With RPBE//r2SCAN+rVV10, we obtain for the reaction NH3(g) → N(surface) + 3/2 H2(g) on initially bare Cu(111), after adsorbing 1.5 N per nm² (0.66 nm² cell) (remark: r2SCAN+rVV10 missed its lab check) a mean differential reaction energy over the range from zero to this coverage of 2.68 eV. Calculations on the thermal ALD recipe for Rh on Rh(111) (Rh(acac)3 dose, purge, HCOOH dose, purge) (doses: 10 Pa for 2 s then 100 Pa for 10 s, with 5 s purges, acac: acetylacetonate) with a mean-field microkinetic model on r2SCAN+rVV10//rev-vdW-DF2 (worse than guessing on published processes) (remark: this model missed its lab check; the model has no sink for the precursor's carbon, so any that stays limits growth; the slab's lower magnetic state isn't used; no growth of Rh, with solid C favoured; that may be false, as this functional puts deposition too far uphill) yield a net Rh gain per ALD cycle at a substrate temperature of 100 °C of 0.00 atoms/nm², a net Rh gain per ALD cycle at a substrate temperature of 200 °C of 0.00 atoms/nm² and a net Rh gain per ALD cycle at a substrate temperature of 300 °C of 0.15 atoms/nm². Calculations on O_i in a-Ga-Zn-O (Ga:Zn = 1:5) (peroxide dumbbell when relaxed at charge 0, O–Zn 1.93/1.95 Å at one end, O–Zn 1.95 Å and O–Ga 1.98 Å at the other) with HSE06 (relaxed in HSE06) (remark: a learned potential made the glass; not checked against measurements, and a related check on crystals missed; the RPA puts such levels lower in energy; one site in one model) yield a (0/2-) transition level below the conduction band of 1.03 eV. Calculations on the reaction [C6H4N3]* + Ru(EtCp)2 → EtCp* + [C6H4N3]Ru(EtCp) (Ru(EtCp)2 = bis(ethylcyclopentadienyl)ruthenium) at a full inhibitor layer of benzotriazole (bound by benzotriazole + OH* → C6H4N3* + H2O; 2.1 per nm²) on amorphous SiO₂ surface with an OH density of 4.1 nm⁻² (1.45 nm² supercell) with r2SCAN+rVV10 (remark: not checked against measurements; one patch of a glass that a learned potential made; the slab has a lower form) yield a ΔE_r for non-interacting reactants going to non-interacting products of 2.85 eV. Calculations on gaseous AlCpCl (name: chloro(cyclopentadienyl)aluminium) with ωB97M-V//ωB97X-D3(BJ) yield an Al 3s AO contribution to the ionized MO (vertical ionization) of 53 %, an Al 3p AO contribution to the ionized MO (vertical ionization) of 18 %, a Cl 3p AO contribution to the ionized MO (vertical ionization) of 14 %, a C 2p AO contribution to the ionized MO (vertical ionization) of 9 %, a fraction of the orbital vacated by vertical ionization not spanned by the occupied free-atom shells of 5 % and a r_rms of the orbital vacated on vertical ionisation of 1.9 Å. Calculations on the reaction SbHCl₂(g) → SbHCl(g) + Cl(g) with r2SCAN-D4//ωB97X-D3(BJ) (remark: not checked against measurements) yield a dissociation energy at 0 K of 3.30 eV. Calculations on randomly distributed Si vacancies in iridium silicide IrSi (Pnma) (mean over directions with stationary atoms, defect-to-lattice-site ratio 3.0:100, or 6% of the silicon positions) with PBEsol + Kubo-Greenwood (remark: not checked against measurements; part may come from the host's own distortion; a cell changed shape, which a film might not allow) yield a ρ_0 of 190 μΩ cm and a residual resistivity per unit defect concentration of 63 μΩ cm per % of sites. Calculations on the reaction Si2H5* + H* → SiH2* + SiH4(g) (elimination from an adsorbed fragment; the group's SiH3 leaves with the other site's H) at two neighbouring atoms of a step's edge (Si-Si2H5 and Si-H) on stepped silicon (001)-(2×1) surface, nonrebonded SB edge structure, all other surface sites capped by H (4.73 nm² surface cell) with HSE06-D3(BJ)//r2SCAN+rVV10 (remark: not checked against measurements) yield a reaction barrier of 2.63 eV and a ΔE‡_rev (adsorbed products) of 0.20 eV. Calculations on an O vacancy (charge +1; the missing O was bonded to 2 In and 1 Ga; nearest metals In at 2.0 Å, In at 2.1 Å, Ga at 2.8 Å, Zn at 3.7 Å and Ga at 3.8 Å) in amorphous In-Ga-Zn oxide (In:Ga:Zn = 2:1:1) with LAK on r2SCAN geometries (remark: not checked against measurements; a learned potential made the glass; this form is never the stable one in HSE06) yield a standard deviation of the full EPR spectrum due to In, Ga and H hyperfine splittings of 420.7 mT, a standard deviation σ of the entire In, Ga and H hyperfine pattern in ESR after removing the nucleus with the largest contribution of 45.8 mT and a spin participation ratio (as a fraction of a cell of about 170 atoms) of 0.035. Calculations on an O atom (bonded to 3 In and 1 Ga; to 2 In and 1 Ga without the defect; 2.49 Å from the defect) at interstitial H (charge -1; as H on metal; nearest metals Zn at 1.7 Å, In at 1.9 Å, Ga at 2.4 Å, Zn at 3.2 Å and In at 3.3 Å) in amorphous In-Ga-Zn oxide (In:Ga:Zn = 3:1:2) with LAK on r2SCAN geometries (remark: such values missed their lab check; a learned potential made the glass; usually not the lowest form at this charge) yield a ¹⁷O QCC (C_Q) of -3.27 MHz. Calculations on the reactant complex of the gas-phase ligand exchange SiH3N(CH3)2 + Zn(C2H5)2 → SiH3CH2CH3 + Zn(N(CH3)2)(C2H5) (2S+1 = 1) with ωB97M-V//ωB97X-D3(BJ) (remark: not checked against measurements) yield an enthalpy minus the summed enthalpies of the isolated reactants, all at 298 K of -31.7 kJ/mol. Calculations on InGaZnO4 (R3m) with Sb on 25% of the Zn sites (3.1×10²¹ cm⁻³) (crystal with Ga and Zn in separate layers, periodic array of neutral dopants, at the undoped r2SCAN lattice, site symmetry m, no spin-orbit coupling) with HSE06 on r2SCAN geometries (remark: not checked against measurements; the valence band edge is ill-defined) yield a calculated mean energy of the Sb s level in the gap (above the valence band edge) of 1.72 eV, a calculated bottom of the Sb s level in the gap (above the valence band edge) of 1.27 eV, a calculated top of the Sb s level in the gap (above the valence band edge) of 1.92 eV, a filling of the Sb s level in the gap of 100 % and a share on Sb of the Sb s level in the gap of 32 %.